DFT results

compound; space group; system; method; calculated band gap [eV]
CdGePSb; P1; P1 site ordering, fraction of unlike pairs = 58%; HSE06; 0.5